Crystal, Case, Method, Remark, Result
"NH2/NH-terminated a-Si3N4 (4.3 NH2 nm⁻², 4.3 NH nm⁻²)", "Cl atom (bonded to 3 F, and to N of the surface) of intact adsorbed ClF3, coverage 0.86 per nm²", r2SCAN ΔSCF on r2SCAN+rVV10 geometries, "not checked against measurements; one small patch, and a learned potential made the glass; the surface is metastable, as it has a lower form; at best metastable, as a reacted form is lower; less sure, as electrons probably drifted into a level that the hole pulls down", "ΔE_B(Cl 2p3/2) relative to Cl bound to 3 F in ClF3(g) -5.64 eV; electronic relaxation part of the chlorine 2p3/2 XPS shift, referenced to Cl attached to 3 F in ClF3 vapour -2.94 eV"
clean Rh(111), "Cl atom (bonded to 3 Rh of the surface) of the adsorbed product of the step MoCl5 → MoCl4* + Cl*, coverage 1.01 per nm²", r2SCAN ΔSCF on r2SCAN+rVV10 geometries, not checked against measurements; the product may have lower forms, "Cl 2p3/2 binding energy plus the adsorbate-free surface's work function minus the 2p3/2 binding energy of Cl bonded to H in gaseous HCl -3.76 eV; ΔBE_initial(Cl 2p3/2) vs. Cl bonded to H in HCl(g), with Φ of the adsorbate-free surface added 0.90 eV; Cl 2p3/2 core-level shift minus its initial-state part, both relative to Cl bonded to H in gas-phase HCl and with the adsorbate-free surface work function added -4.66 eV"